First-principles data

C1 Fe1 Se3 in R-3c, B atom occupying a C lattice site, 1 in 6 | PET-OMat-S (machine-learned potential) | substitution energy: -2.01 eV